| Compound | Symmetry | System | Functional | Remark | Result |
|---|---|---|---|---|---|
| fluorine-terminated m-HfO2(001) with a bridging F density of 7.6 nm⁻² | - | Si atom (bonded to 4 H) of intact adsorbed SiH4, surface coverage 0.95 nm⁻² | r2SCAN ΔSCF on r2SCAN+rVV10 geometries | not checked against measurements; one of several forms of this termination; the surface is metastable, as it has a lower form | Si 2p3/2 chemical shift referenced to the silicon atom bonded to 4 H in the free SiH4 molecule -0.27 eV; Si 2p3/2 initial-state shift vs. Si bound to 4 H in SiH4(g) 1.05 eV; screening contribution to the Si 2p3/2 binding energy shift with respect to Si bound to 4 H atoms in gaseous SiH4 -1.32 eV |
| a-InGaZnO (In:Ga:Zn = 2:1:3) | - | Zn atom (neighbours O at 1.84, 1.85 and 1.96 Å; nearest metal In at 3.03 Å; 2.2 Å from the defect) at an O vacancy (charge +2; the missing O was bonded to 1 Ga and 3 Zn; nearest metals Zn at 2.2 Å, Ga at 2.2 Å, Zn at 2.2 Å, Zn at 2.6 Å and Ga at 3.2 Å) | HSE06 ΔSCF on r2SCAN geometries | not checked against measurements; a learned potential made the glass; includes a lasting rearrangement of the glass; without the cell's charged background, about 0.2 eV higher per unit of positive charge | Zn 2p core-level shift (CLS) from the mean Zn binding energy in the pristine film 0.57 eV |
| tungsten carbide | #187 | platinum diffusion by exchange with a vacancy, substitutional on the W site, paired with V_W | optB86b-vdW on r2SCAN geometries | the same calculation in r2SCAN missed its lab check | activation energy for diffusion with a frozen-in vacancy concentration 3.16 eV |
| magnesium oxide | #225 | scandium-on-magnesium substitution neighboring a gallium-on-magnesium substitution (ScMg–GaMg), charge -1, spin 1/2, about C2v symmetry, nucleus: Sc with 6 O at 2.15 to 2.32 Å, part of the defect and with the most spin | DD-PBE0 on HSE06 geometries | - | Voronoi spin population of the atom 0.688 electrons |
| α-tin monoxide | #129 | tin vacancy neighboring a fluorine-on-oxygen substitution (VSn–FO), charge -1, atom: Sn with 3 O at 2.09 to 2.26 Å and 1 F at 2.34 Å, 2.3 Å from the defect | r²SCAN | - | ground-state Bader charge of Sn 1.33 e; Bader charge difference Δq of Sn (defective minus pristine crystal) 0.01 e |
| ditantalum nitride | #164 | freestanding 1.96-nm-thick (0001)-oriented thin film, 12 atomic layers thick, Ta surface and N subsurface layers on each side, 1.26 Å apart before relaxation | PBEsol on rescaled r2SCAN geometries | not checked against measurements | formation energy per atom relative to the parent bulk crystal at 0 K 0.272 eV/atom; (E − E_bulk)/A at 0 K (A the nominal surface area) 3.22 J/m^2 |
| PtF* + * → Pt* + F* on Pt(111), with * a surface site | - | - | RPBE//rev-vdW-DF2 | this method puts whole depositions too far uphill | surface reaction energy ΔE, each adsorbate in its own cell 1.07 eV |
| a shorted capacitor of polar (Pca21) Hf0.5Zr0.5O2 (001) between O-ended RuO2(100) electrodes | - | 8 cation planes thick, ordered alloy, rutile RuO2 strained to fit the film, abrupt single-domain model, polarization counted from cubic fluorite, with 1/2 O added for each outermost cation at its top interface | TASK on r2SCAN+rVV10 geometries | not checked against measurements; sensitive to spin; such voltages were far off in lab checks, mostly with the wrong sign | V_bi at D = 0 (top electron barrier minus bottom) 1.59 V |
| SiO2 (amorphous, surface OH: 4.1 nm⁻²) | - | band of the antisymmetric Si-O stretch of O bonded to two Si (one mode per cell) at the reacting site before the step O-H* + O-SiMe2(NMe2)* → (O)2SiMe2* + HNMe2 (earlier: SiMe2(NMe2)2 binds at O-H and loses NMe2 as HNMe2), in-plane cell area of 1.5 nm² | GGA-PBEsol | one small patch, and a learned potential made the glass | mean length of the bonds involved in the stretch 1.649 angstrom |
| aqueous etch step in which F⁻ breaks the Si-O bond of Si(OH)3-OH | - | no explicit water beyond the model, etchant concentration 1 mol·L⁻¹, associative mechanism | LC-ωPBE-D3(BJ)/SMD//B3LYP-D4 | this method missed its lab check; with so few waters the separated reactants lie too high, so the etchant seems too reactive | complexation free energy at 25 °C (reactant complex minus separated reactants) -36.8 kJ mol⁻¹; Gibbs free energy of the first transition state (Si-F bond formation) relative to the separated reactants at 25 °C -16.4 kJ mol⁻¹; Gibbs free energy of the intermediate (adduct) relative to the separated reactants at 25 °C -39.4 kJ mol⁻¹; ΔG(separated reactants → TS2) for Si–O bond cleavage with transfer of hydrogen at 25 °C 25.9 kJ mol⁻¹; G(product complex) − G(separated reactants) at 25 °C -32.4 kJ mol⁻¹ |
| bare Ru(0001) | - | gain peak (mostly the rock of CH3 bonded to N; the 3rd highest in wavenumber of 3 such) in the infrared difference spectrum (after less before, reacting groups only, field normal to the surface, 20 cm-1 line width) of the step Hf(NMe2)4 → Hf(NMe2)3* + NMe2*, 1.0 nm² cell | r2SCAN+rVV10 | not checked against measurements; the product may have lower forms | IR intensity gain per cell, expressed as a single line of equal peak height 1.8 km/mol |
| zinc-blende ZnS(110) at one H2S per top Zn, of which 1/3 have split into SH and H | - | O atom (in HO2; bonded to O, and to S of the surface) of reacted O3 (split into HO2 (with H from the slab, on S) and HOS (with SH from the slab, on Zn)), surface coverage 0.82 nm⁻² | r2SCAN ΔSCF on r2SCAN+rVV10 geometries | its lab check passed, but had no case like this; the surface is metastable, as it has a lower form; other products may be lower; less sure, as electrons probably drifted into a level that the hole pulls down | O 1s binding energy (referenced to the vacuum level of the adsorbate-free surface, calibrated to one measured line) 539.44 eV |
| rutile magnesium fluoride | #136 | platinum interstitial (Pt_{i}) | r2SCAN with HSE06 band edges | a further charge may be stable; a lower state may be missing | lowest charge state that is stable -2 e |
| gaseous SnCl4(NH3) | - | name: amminetetrachlorotin | CCSD(T)//ωB97X-D3(BJ) | not checked against measurements | vertical ionisation energy (VIE) 11.07 eV; adiabatic ionisation energy 10.10 eV; E(neutral) − E(anion) with both at the neutral equilibrium geometry 0.87 eV; electron affinity (adiabatic) 2.01 eV; VDE of the anion 3.63 eV |
| monolayer of MoS2, then modified (S replaced by 2 O: 2.9 per nm²) | - | recoil ejection of MoO from the surface, kick along the outward normal to the group MoO as a whole, which has 1 Mo-S and 3 Mo-O bonds to the surface and whose Mo lies 1.53 Å below the highest atom, 1.40 nm² cell at 0 K, one trajectory after a recoil of 9.188 eV, the departing fragment being the kicked atoms with any ligands that hung on them, less any that have broken away | r2SCAN molecular dynamics | - | Δz of the departing fragment at 148.9 fs 3.54 angstrom; Δz of the departing fragment at 184.9 fs 4.01 angstrom; Δz of the departing fragment at 232.89 fs 4.53 angstrom; Δz of the departing fragment at 274.89 fs 5.01 angstrom |
| Ir48Ta12N40 with an amorphous structure | - | melted and then quenched | GGA-PBEsol | some light atoms bonded to each other; its elements have begun to separate, so it may depend on the cell's size; not fully relaxed; a learned potential made the glass | typical nearest Ta–Ta distance 3.13 angstrom; typical distance from Ta to its nearest N neighbor 1.98 angstrom; typical distance from Ta to its nearest Ir neighbor 2.74 angstrom; typical nearest N–N distance 2.63 angstrom; typical distance from N to its nearest Ir neighbor 1.99 angstrom; typical nearest Ir–Ir distance 2.58 angstrom |